## monoclinic zirconium oxide (space group P2_1/c, #14), zirconium-site iridium (IrZr), spin-polarized, total moment 1 μB at charge state -2 and 0 μB at charge state -3
r²SCAN results
remark: one charge is never the lowest (negative U); such energies were too low in their lab check
vertical PL energy, conduction band electron captured by the defect at q = -2: 0.28 eV
Franck-Condon photoionization energy for electron release from charge -3: 1.80 eV

## cubic yttrium(III) oxide (space group Ia-3, #206), yttrium-site titanium (TiY), Y site type: 6 × O at mean 2.28 Å, spin polarization 0 μB at q = +1 and 1 μB at q = 0
HISS results
remark: such values missed their lab check
vertical PL energy, conduction band electron captured by the defect at q = +1: 1.20 eV
Franck-Condon photoionization energy for electron release from charge 0: 3.95 eV

## C (space group Fd-3m), Si on C's site next to interstitial H, net spin 1 μB at charge 0 and 0 μB at charge -1, in a metastable form at charge 0
r²SCAN results
remark: the pair isn't bound at some charges; such energies were too low in their lab check
vertical PL energy, conduction band electron captured by the defect at q = 0: 1.27 eV
Franck-Condon photoionization energy for electron release from charge -1: 1.97 eV
vertical emission energy for radiative capture of a hole by the defect in charge state -1: 2.38 eV
vertical photoionisation energy for hole release from charge state 0: 3.09 eV

## α-quartz GeO2 (space group P3121), Mg on Ge's site, net spin 1 μB at charge -1 and 0 μB at charge -2
r²SCAN results
remark: such energies were too low in their lab check
vertical PL energy, conduction band electron captured by the defect at q = -1: 1.13 eV
Franck-Condon photoionization energy for electron release from charge -2: 2.72 eV
vertical emission energy for radiative capture of a hole by the defect in charge state -2: 1.50 eV
vertical photoionisation energy for hole release from charge state -1: 3.08 eV

## beta-gallia (space group C2/m, #12), hafnium-vacancy pair (HfGa–VGa), on Ga bonded to 4 O at 1.84 Å on average and Ga bonded to 4 O at 1.84 Å on average, magnetization 2 μB per cell at charge 0 and 1 μB per cell at charge -1
DD-r2SCAN results
remark: it has rearranged away from the named sites; one charge is never the lowest (negative U); the host also self-traps holes; such values missed their lab check
vertical emission energy for radiative capture of a hole by the defect in charge state -1: 1.37 eV
vertical photoionisation energy for hole release from charge state 0: 4.14 eV

## alpha-aluminium oxide (space group R-3c, #167), silicon-hydrogen pair (Si_{Al}–H_{i}), total magnetic moment 1 μB for q = +1 and 0 μB for q = 0, metastable configuration at q = 0
HISS results
remark: one charge is never the lowest (negative U); such values missed their lab check
vertical PL energy, conduction band electron captured by the defect at q = +1: 1.68 eV
Franck-Condon photoionization energy for electron release from charge 0: 7.00 eV
vertical emission energy for radiative capture of a hole by the defect in charge state 0: 2.45 eV
vertical photoionisation energy for hole release from charge state +1: 7.76 eV

## 3C-silicon carbide (space group F-43m, #216), silicon-on-carbon antisite (SiC), spin-polarized, total moment 1 μB at charge state +1 and 0 μB at charge state 0
r²SCAN results
remark: such energies were too low in their lab check
vertical PL energy, conduction band electron captured by the defect at q = +1: 1.37 eV
vertical photoionisation energy for hole release from charge state +1: 0.35 eV

## c-silicon, substitutional iridium atom (IrSi), spin-polarized, total moment 0 μB at charge state +1 and 1 μB at charge state 0
r²SCAN results
remark: such energies were too low in their lab check
vertical PL energy, conduction band electron captured by the defect at q = +1: 0.27 eV
Franck-Condon photoionization energy for electron release from charge 0: 0.46 eV
vertical emission energy for radiative capture of a hole by the defect in charge state 0: 0.31 eV
vertical photoionisation energy for hole release from charge state +1: 0.51 eV

## m-hafnium dioxide, indium-niobium pair (InHf–NbHf), spin-polarized, total moment 1 μB at charge state +1 and 0 μB at charge state 0
HSE results
remark: such energies were too low in their lab check
vertical PL energy, conduction band electron captured by the defect at q = +1: 4.06 eV

## anatase (titania), titanium monovacancy (VTi), total magnetic moment 1 μB for q = -1 and 0 μB for q = -2, metastable configuration at q = -2
r²SCAN results
remark: one charge is never the lowest (negative U); the host also self-traps holes; such energies were too low in their lab check
vertical emission energy for radiative capture of a hole by the defect in charge state -2: 0.26 eV

## zinc-blende CdTe (space group F-43m), Ni on Cd's site, net spin 2 μB at charge 0 and 1 μB at charge -1
DD-r2SCAN results
remark: such values missed their lab check
vertical PL energy, conduction band electron captured by the defect at q = 0: 0.23 eV
Franck-Condon photoionization energy for electron release from charge -1: 0.57 eV
vertical emission energy for radiative capture of a hole by the defect in charge state -1: 1.23 eV
vertical photoionisation energy for hole release from charge state 0: 1.57 eV

## HZO (space group Pc, #7), oxygen-site carbon (CO), O site, CN = 2 Hf + 2 Zr, ⟨d⟩ = 2.19 Å, M = 1 μB (q = +5) and 0 μB (q = +4)
HISS results
remark: it has rearranged away from the named sites; one charge is never the lowest (negative U); an unsure charge correction; a lower structure may be missing; such values missed their lab check
vertical PL energy, conduction band electron captured by the defect at q = +5: 2.47 eV
Franck-Condon photoionization energy for electron release from charge +4: 5.86 eV

## bixbyite indium sesquioxide, indium-site calcium (CaIn), In site type: 6 × O at mean 2.18 Å, spin polarization 1 μB at q = 0 and 0 μB at q = -1
DD-r2SCAN results
remark: the same atoms are lower as another defect; such values missed their lab check
vertical PL energy, conduction band electron captured by the defect at q = 0: 1.00 eV

## hexagonal lanthanum(III) oxide (space group P-3m1, #164), lanthanum-site titanium (TiLa), total magnetic moment 1 μB for q = 0 and 0 μB for q = -1, metastable configuration at q = 0
DD-r2SCAN results
remark: the spin is unsure; a lower electronic state was found; the host also self-traps holes; such values missed their lab check
vertical emission energy for radiative capture of a hole by the defect in charge state -1: 3.95 eV

## w-aluminum nitride, zinc-vacancy pair (ZnAl–VAl), spin-polarized, total moment 3 μB at charge state -1 and 2 μB at charge state -2
HSE results
remark: the spin is unsure; the pair isn't bound at some charges; such energies were too low in their lab check
vertical PL energy, conduction band electron captured by the defect at q = -1: 2.70 eV
Franck-Condon photoionization energy for electron release from charge -2: 3.92 eV
vertical emission energy for radiative capture of a hole by the defect in charge state -2: 1.68 eV
vertical photoionisation energy for hole release from charge state -1: 2.89 eV

## cubic gallium(III) arsenide, arsenic-vacancy pair (AsGa–VGa), spin-polarized, total moment 0 μB at charge state -1 and 1 μB at charge state -2
HISS results
remark: such values missed their lab check
vertical PL energy, conduction band electron captured by the defect at q = -1: 0.07 eV
Franck-Condon photoionization energy for electron release from charge -2: 0.45 eV
vertical emission energy for radiative capture of a hole by the defect in charge state -2: 1.27 eV
vertical photoionisation energy for hole release from charge state -1: 1.65 eV